DFT results

At the HSEsol level, ordered Rb0.5Na2.5As (space group No. 71) shows a volume per atom of 31.3 Å³/atom. According to r2SCAN+rVV10, Bi2B2O3Te3 (space group No. 150) has a density of 6.03 g/cm³ and a cohesion energy of 4.76 eV atom⁻¹. According to HSE, GaAlPoTe4 (space group No. 82) has a calculated lowest direct bandgap of 2.06 eV. At the r2SCAN+U level, Cs2Tl2V3F13 (space group No. 123) shows a density of 5.13 g/cm³ and a decomposition energy ΔEd (compound minus competing phases) of 67 meV atom⁻¹. At the r²SCAN level, SmIn4Te5 (space group No. 166) shows a volume per atom of 32.6 Å³/atom. At the HSEsol level, CsBeAuS2 (space group No. 69) shows a calculated lowest direct bandgap of 3.23 eV, a calculated band gap with SOC of 2.77 eV, a density of 5.45 g/cm³ and a decomposition energy ΔEd (compound minus competing phases) of 39 meV atom⁻¹. According to GGA-PBE, O3-type NaCrS2 has a ΔEf of -0.96 eV atom⁻¹. At the r2SCAN+rVV10 level, Rb2CuHgCl6 (space group No. 15) shows a density of 3.91 g/cm³, a decomposition energy ΔEd (compound minus competing phases) of 47 meV atom⁻¹ and a cohesion energy of 2.86 eV atom⁻¹.